[r²SCAN] CS3Sc4 (Cmmm, orthorhombic): density of states within about 0.2 eV of the Fermi level = 0.311 states/eV per atom